Sc4Ru3Pd in P4/mmm, Ag-on-Pd substitution, 1 of 4 replaced by SevenNet-0 (machine-learned potential) => energy of substitution 1.5 eV
ordered In0.25Ga0.75As in Pm, Te-on-As substitution (site 3 of 4), 1 of 16 replaced by GGA-PBEsol (remark: doubtful) => energy of substitution 0.7 eV
B1 NdP, Ca-on-Nd substitution, 1 of 16 replaced by GGA-PBEsol (remark: doubtful) => energy of substitution 1.1 eV
Cd3Zn5S5Se3 in Cm, As substituting for Se (next to 2 Cd and 2 Zn), 1 in 6 by r2SCAN+D3(BJ)-ATM => energy of substitution 2.1 eV
ScW2Al4 in I4/mmm, In-on-Al substitution, 1 of 16 replaced by GGA-PBEsol => energy of substitution 1.0 eV
Au4InSb in P2/c, Cd substituting for Au (site 1 of 2), 1 in 16 by HSE06 (remark: doubtful: it includes the strain energy of another functional's geometry) => energy of substitution -0.2 eV
4Hb-TaS2 in P63/mmc, Te substituting for S (site 1 of 2), 1 in 24 by PET-OMat-S (machine-learned potential) (remark: doubtful: it includes the strain energy of another functional's geometry) => energy of substitution 1.1 eV
Zr4RhGe in I422, Hf-on-Zr substitution, 1 of 16 replaced by BEEF-vdW (remark: doubtful: it includes the strain energy of another functional's geometry) => energy of substitution 0.1 eV